Hg3Be5S7Se (P3m1) by HSE06 → volume per atom 18.5 Å³/atom
Ca3HfZrO7 (I4mm) by WC → conduction-band effective mass 0.52 m_0
MgHfPtZn (P42/mmc), +3.6% biaxial strain in the (001) plane, other dimensions held by PET-OMAD-S (machine-learned potential) → energy difference ΔE with respect to the unstrained lattice 33.64 meV/atom, average in-plane stress (tensile positive) 8.300 GPa
YSb2 (P4/nmm) by HSE06 → volume per atom 27.3 Å³/atom